At the LC-ωPBE-D3(BJ)/SMD//B3LYP-D4 level, hydrolysis of the Ge–O bond in the SiGe cluster model Ge(SiH<sub>3</sub>)<sub>3</sub>-OH by H2O in aqueous solution (in neat water with 3 additional explicit waters, direct route without adduct formation) (remark: this method missed its lab check) shows a G<sub>rel</sub> of the reactant complex (RC) at 25 °C, with the infinitely separated reactants set to zero of 12.9 kJ mol⁻¹, a ΔG<sub>TS</sub> vs. isolated reactants (Ge–O formation + Ge–O scission + 4 H transfers, T = 25 °C) of 108.3 kJ mol⁻¹ and a Gibbs energy ΔG of the post-reactive complex relative to the reactants at infinite separation (25 °C) of 9.9 kJ mol⁻¹.
According to HSE, a S substitutional next to a S substitutional (S<sub>Si</sub>–S<sub>Si</sub>) in silicon (Si) (charge +1, spin 1/2, about D3d symmetry, nucleus: Si with 4 Si at 2.35 to 2.37 Å, 3.8 Å from the atom with the most spin, mean of 12 alike) (remark: probably depends on the cell's size; sensitive to the k-mesh; the isotropic part lacks core polarization) has a Fermi-contact hyperfine coupling a for silicon-29 of -12.5 MHz and a ²⁹Si anisotropic HFCC A<sub>aniso</sub> (A∥ = A<sub>iso</sub> + 2A_aniso) of -0.52 MHz.
According to r²SCAN, GaP (F-43m) with Si on 6.25% of the Ga sites (1.5×10²¹ cm⁻³) (periodic array of neutral dopants, at the undoped r2SCAN lattice, no spin-orbit coupling) (remark: not checked against measurements) has a number of conduction-band electrons per donor of 1.
At the CCSD(T)//ωB97X-D3(BJ) level, the gas-phase dissociative ionization e⁻ + SiMe3(OtBu) → SiMe2(OtBu)⁺ + CH3 + 2 e⁻ (remark: not checked against measurements) shows a thermodynamic threshold (T = 0 K) of 9.72 eV.
At the RPBE//r2SCAN+rVV10 level, the reaction La* + Cl* + C2H6(g) → La(C2H5)* + HCl(g) at a top La atom (originally bonded to 8 Cl) on (10-10) LaCl<sub>3</sub> surface (periodic surface cell, 1.96 nm² in area) (remark: not checked against measurements) shows a ligand-uptake reaction energy of 3.00 eV.
At the r2SCAN+rVV10 level, an adatom of Ti on free-standing monolayer WSe2 (2H) under 2% biaxial tension (remark: such values missed their lab check) shows a double donor level (2+/+) above E<sub>v</sub> of -0.15 eV, a double donor level (2+/+) below E<sub>c</sub> of 1.61 eV, a (+2/+1) charge transition level relative to the vacuum level of -5.59 eV, a donor level (+/0) above E<sub>v</sub> of 0.05 eV, a donor level (+/0) below E<sub>c</sub> of 1.41 eV and a (+1/0) charge transition level relative to the vacuum level of -5.39 eV.
At the r2SCAN+rVV10 level, the etch step (*Si)3CH + Br(g) → (*Si)3C• + HBr(g) (Br• taking H) on 4H-SiC(000-1), with one H on each top C atom (0.98 nm² cell) (remark: this method missed its lab check on barriers; no saddle was found; on the hexagonally stacked one of this polytype's two terraces; semilocal DFT tends to lower or remove radicals' barriers; the gas has taken charge in one state, which semilocal DFT tends to put too low) shows an intrinsic activation energy (relative to the adsorbed reactant) of 1.31 eV.
According to rev-vdW-DF2, two parallel GaS layers in AbbA AbbA registry (under +2% biaxial strain, stacking listed bottom to top, anions in uppercase) (remark: not checked against measurements) has a relative energy with respect to AbbA BccB stacking of 68.52 meV per unit cell and a vertical distance between the nearest atomic planes of adjacent layers of 3.744 angstrom.
At the r2SCAN+rVV10 level, SiMe3(NHSiMe3) adsorbed on hydroxylated bixbyite In2O3(111), with 3.4 bridging OH per nm² (non-dissociative adsorption, θ = 0.56 nm⁻²) shows a N-H(ads)···O hydrogen bond length (shortest, H···O) of 1.98 angstrom, a largest Δr(N–H) upon adsorption of 0.017 angstrom and a largest Δr(Si–C) upon adsorption of 0.012 angstrom.
According to HISS, Si incorporated on the As sublattice next to a vacancy on the As sublattice (Si<sub>As</sub>–V<sub>As</sub>) in gallium(III) arsenide (GaAs) (overall spin moment 0 μB when the defect charge is 0, 1 μB when it is -1) (remark: one charge is never the lowest (negative U); this method missed its lab check) has an acceptor level (0/−) above E<sub>v</sub> of 1.35 eV and an acceptor level (0/−) below E<sub>c</sub> of 0.36 eV.
According to GGA-PBEsol, the band of the Si-O stretch of OH bonded to Si (mixed with the motion of the slab's own bonds; the lower in wavenumber of 2 such; 2 modes per cell) at the reacting site before the step O-H* + O-HfBr3* → (O)2HfBr2* + HBr (earlier: HfBr4 binds at O-H and loses Br as HBr) on amorphous SiO<sub>2</sub> surface carrying 4.1 × 10¹⁴ OH/cm² (computational cell 1.5 nm² in area) (remark: not checked against measurements; one small patch, and a learned potential made the glass; rough, from few k-points) has an in-plane IR intensity per cell (x + y) of 190 km/mol.
According to HSE, a (V_O + 2F) defect near the interface of SiO<sub>2</sub> on the polar surfaces of Al<sub>0.25</sub>Ga<sub>0.75</sub>N (1.0 Å into amorphous SiO<sub>2</sub> from interface 1 (metal-polar Al<sub>0.25</sub>Ga<sub>0.75</sub>N(0001)/SiO<sub>2</sub>)) (remark: one site in one model; includes a wider rearrangement of the stack; not checked against measurements) has a binding energy (positive if bound) relative to 2 separate atoms of interstitial F 4.1 Å into the amorphous SiO2 (Fermi level at the VBM of Al0.25Ga0.75N) of 3.16 eV and a binding energy (positive if bound) relative to 2 separate atoms of interstitial F 4.1 Å into the amorphous SiO2 (Fermi level at mid-gap of Al0.25Ga0.75N) of 4.97 eV.
According to r²SCAN, grain-boundary P in fcc Cu (Σ19 symmetric tilt, (331) plane, [1-10] axis) (solute on the Cu site 1.1 Å away from the interface plane, boundary area of 1.11 nm² per solute atom) (remark: this method missed its lab check) has a segregation energy ΔE<sub>seg</sub> from a bulk Cu substitutional site (negative if bound) of -0.43 eV.
According to DD-PBE0 on HSE06 geometries, N incorporated on the O sublattice next to Ti incorporated on the Hf sublattice (N<sub>O</sub>–Ti<sub>Hf</sub>) in monoclinic hafnia (P2<sub>1</sub>/c, #14) (charge +2, spin 1/2, on the O site with 3 Hf at a mean 2.08 Å, about C1 symmetry, nucleus: O with 1 N at 1.37 Å, 2 Hf at 2.23 to 2.26 Å and 1 Ti at 2.26 Å, 1.37 Å from the atom with the most spin) has a ¹⁷O isotropic hyperfine coupling constant of -10.9 MHz, a ¹⁷O anisotropic HFCC A<sub>aniso</sub> (A∥ = A<sub>iso</sub> + 2A_aniso) of -20.3 MHz, an electric quadrupole interaction constant eQV_zz/h of O-17 of -11.3 MHz and an integrated spin magnetization in the atom's Voronoi volume of 0.115 electrons.
At the r2SCAN+rVV10 level, Sn-doped SrZrO<sub>3</sub> perovskite (2 Sn replacing Zr per 8 f.u.) (single SQS realization in space group P21/m, no external stress, a ≤ b ≤ c in the pseudocubic frame) (remark: this method missed its lab check) shows a soft TO mode frequency for E ∥ a of 122 cm^-1, a soft-mode frequency ω<sub>s</sub> in the b direction of 145 cm^-1, a polar soft-mode frequency ω<sub>SM</sub> along c of 145 cm^-1, a soft-mode share of the a-axis lattice permittivity of 0.18, a b-axis soft-mode contribution normalized to the b-axis ionic dielectric constant of 0.10 and a soft-mode share of the c-axis lattice permittivity of 0.16.
At the DD-RSH-CAM level, N incorporated on the O sublattice (N<sub>O</sub>) in tungsten(VI) oxide (WO<sub>3</sub>) (P2<sub>1</sub>/c, #14) (4e Wyckoff site, 2 W neighbours, mean distance 1.97 Å) shows a nearest-neighbour distance d<sub>NN</sub> of N (neighbour: O), charge +7 of 1.05 angstrom, an off-center displacement of N (charge state +7) of 1.59 angstrom, a nearest-neighbour distance d<sub>NN</sub> of N (neighbour: O), charge +6 of 1.21 angstrom, an off-center displacement of N (charge state +6) of 1.80 angstrom, a nearest-neighbour distance d<sub>NN</sub> of N (neighbour: O), charge +5 of 1.21 angstrom and an off-center displacement of N (charge state +5) of 1.82 angstrom.
At the collision-limit rate theory on ωB97M-V//ωB97X-D3(BJ) level, the gas-phase abstraction SiH(N(CH3)2)3 + Br → SiH(N(CH2)(CH3))(N(CH3)2)2 + HBr (remark: no saddle was found, and the real rate may be far lower) shows an upper limit to log₁₀ k at 100 °C (high-pressure limit, k in cm³ molecule⁻¹ s⁻¹) of -10.5, an upper limit to log₁₀ k at 200 °C (high-pressure limit, k in cm³ molecule⁻¹ s⁻¹) of -9.9, an upper limit to log₁₀ k at 300 °C (high-pressure limit, k in cm³ molecule⁻¹ s⁻¹) of -9.7 and an upper limit to log₁₀ k at 400 °C (high-pressure limit, k in cm³ molecule⁻¹ s⁻¹) of -9.5.
According to DD-RSH-CAM, Pb incorporated on the Al sublattice (Pb<sub>Al</sub>) in Al<sub>7</sub>BN<sub>8</sub> (Cm, #8) (chemically ordered alloy, 4b site, 4 N neighbors, mean bond length 1.90 Å) (remark: this method missed its lab check) has a highest stable defect charge state of 1 e.
According to r2SCAN + one-dimensional multiphonon theory with HSE06 coupling, Be incorporated on the Al sublattice next to a vacancy on the N sublattice (Be<sub>Al</sub>–V<sub>N</sub>) in aluminum nitride (AlN) (overall spin moment 0 μB when the defect charge is +2, 1 μB when it is +1) (remark: such values missed their lab check badly, and real capture can be far faster) has a direct MPE hole capture cross section at room temperature (initial charge +1) of 5.3e-20 cm².
At the RPBE on r2SCAN geometries level, substitutional Na on the Hf site in amorphous Hf<sub>41</sub>Si<sub>11</sub>N<sub>48</sub> (unweighted average over sites) (remark: not checked against measurements; a learned potential made the glass) shows a substitution energy relative to bulk Na and bulk Hf of 1.95 eV.
According to HSE06 on r2SCAN geometries, an O atom (bonded to 1 Ga and 2 Zn; 3.38 Å from the defect) at interstitial H (charge -1; as H on metal; nearest metals Ga at 1.6 Å, Ga at 2.5 Å, Zn at 2.7 Å, Ga at 2.8 Å and Zn at 3.0 Å) in amorphous ternary oxide containing gallium and zinc in a mole ratio of 1 to 1 (remark: such values missed their lab check; a learned potential made the glass; usually not the lowest form at this charge; includes a lasting rearrangement of the glass) has a ¹⁷O C_Q of 5.38 MHz.
At the r2SCAN+rVV10 on rescaled rev-vdW-DF2 geometries level, B at a subsurface interstitial site of the Al/Co-terminated CoAl(110) surface (1.5 B atoms/nm², lowest-energy site 2.15–4.3 Å below the surface) (remark: the same calculation in rev-vdW-DF2 missed its lab check on pure metals; the slab may have a lower magnetic state; a whole plane shifted sideways, so it may depend on the slab's size) shows an E<sub>abs</sub>(B) vs. BH<sub>3</sub>(g) − 3/2 H<sub>2</sub>(g) (exothermic if < 0) of 2.01 eV and a relative energy vs. surface B of 3.01 eV.
According to r²SCAN, an O atom (bonded to 1 In and 3 Zn; 2.52 Å from the defect) at interstitial H (charge -1; as a hydroxyl; nearest metals Zn at 2.3 Å, Zn at 2.4 Å, Zn at 2.5 Å, Zn at 2.5 Å and Zn at 2.5 Å) in amorphous ternary oxide containing indium and zinc in a mole ratio of 1 to 3 (remark: not checked against measurements; a learned potential made the glass; it may ionize in a larger cell; metals trap two of the electrons, and in HSE06 such forms are almost never as stable as charge +1; without the cell's charged background, about 0.2 eV higher per unit of positive charge; with the core hole its sign may differ) has an initial-state O 1s core-level binding energy shift relative to the O average in the defect-free film of -0.02 eV and an O 1s BE shift (initial state only, same atom, defective minus pristine) of 0.03 eV.
According to HSE06 on r2SCAN geometries, an O atom (bonded to 3 Ga; 2.76 Å from the defect) at an O vacancy (charge 0; the missing O was bonded to 3 Ga; nearest metals Ga at 1.5 Å, Ga at 2.0 Å, Ga at 2.1 Å, In at 3.5 Å and Ga at 3.7 Å) in amorphous ternary oxide containing indium and gallium in a mole ratio of 1 to 5 (remark: such values missed their lab check; a learned potential made the glass) has a ¹⁷O C_Q of 5.00 MHz.
At the r2SCAN on HSE06 geometries level, Ag incorporated on the Zn sublattice next to Na incorporated on the Zn sublattice (Ag<sub>Zn</sub>–Na<sub>Zn</sub>) in zinc(II) oxide (ZnO) (charge -1, spin 1/2, about Cs symmetry, nucleus: Na with 4 O at 2.17 to 2.25 Å, part of the defect, 2.96 Å from the atom with the most spin) (remark: sensitive to the k-mesh; the isotropic part lacks core polarization) shows an isotropic part of the sodium-23 hyperfine tensor of -3.24 MHz and a ²³Na axial hyperfine parameter b (with A∥ = a + 2b) of -0.54 MHz.
At the LAK on r2SCAN geometries level, an O atom (bonded to 2 In and 2 Ga; 2.87 Å from the defect) at an O vacancy with one H 2.6 Å away (charge -1; as H on metal; the missing O was bonded to 2 In and 1 Ga; the metals nearest to the vacant site are Ga at 1.6 Å, In at 1.9 Å, In at 2.0 Å, Ga at 3.6 Å and In at 3.7 Å) in amorphous ternary oxide containing indium and gallium in a mole ratio of 1 to 1 (remark: such values missed their lab check; a learned potential made the glass; metals trap two of the electrons, and in HSE06 such forms are almost never as stable as charge +1) shows a ¹⁷O C_Q of 3.32 MHz.
According to r2SCAN+rVV10, sphalerite-type AlN with Mg and Ge occupying 16.7% and 16.7% of the cation sublattice, respectively (cell and ions relaxed to zero stress, single Al<sub>32</sub>Mg<sub>8</sub>Ge<sub>8</sub>N<sub>48</sub> SQS cell) has an effective coordination number around Al of 3.9, a d<sub>mean</sub>(Al), bond length of 1.890 angstrom, an effective coordination number around Ge of 3.9, a d<sub>mean</sub>(Ge), bond length of 1.877 angstrom, an effective coordination number around Mg of 4.0 and a d<sub>mean</sub>(Mg), bond length of 2.035 angstrom.
At the RPBE//rev-vdW-DF2 level, the reaction Ti(CH3)Cl3(g) + 7/2 [AlH(CH3)2]2(g) → TiAl(s) + 3 Al(CH3)3(g) + 3 Al(CH3)2Cl(g) + 7/2 H2(g) (remark: this method missed its lab check, putting depositions too far uphill) shows a ΔE<sub>elec</sub> of reaction of 1.14 eV, a ΔG at 200 °C with each gas at 1 bar of -2.56 eV, a ΔG at 300 °C with each gas at 1 bar of -3.27 eV and a ΔG at 400 °C with each gas at 1 bar of -3.98 eV.
At the DD-PBE0 on r2SCAN geometries level, an extra Sc atom in organosilicate glass (SiCOH) with two methyl groups to three Si (Fermi level at mid-gap) (remark: not checked against measurements; the glass is a bond-switching model; a higher charge may be more stable) shows a ground-state charge state of 1 e.
According to PBEsol on HSE06 geometries, N on O's site next to a vacancy of Mg in MgO (Fm-3m) (charge +1, spin 1, about Cs symmetry, nucleus: Mg with 6 O at 2.03 to 2.26 Å, 2.81 Å from the atom with the most spin, mean of 2 alike) has a C<sub>Q</sub>(²⁵Mg) of 6.17 MHz and an integrated spin magnetization in the atom's Voronoi volume of 0.009 electrons.
According to r2SCAN+rVV10, the etch step (*Ge)2(*GeH)GeH + Br(g) → (*Ge)2(*GeH)Ge• + HBr(g) (Br• taking H) on (2×1)-reconstructed Ge(100) surface with each dimer atom capped by a single H (simulation box with 1.28 nm² in-plane area) (remark: its k-points omit Γ, so the gap may be too wide) has a slab HOMO energy vs. vacuum before the reaction step of -4.92 eV and a slab conduction band minimum (CBM) including surface states, relative to vacuum, before reaction of -3.54 eV.
According to ωB97M-V/SMD//B3LYP-D4, Si–O cleavage by H<sub>3</sub>PO<sub>4</sub> at SiF<sub>2</sub>-O in the SiF<sub>2</sub>O(SiH<sub>2</sub>O)<sub>2</sub> ring (strained-SiO<sub>2</sub> cluster model, aqueous) (3 extra explicit H2O, [etchant] = 1 M, associative pathway) (remark: this method missed its lab check) has a ΔG for forming the first intermediate, an adduct, from the separate reactants at 25 °C of 28.6 kJ mol⁻¹.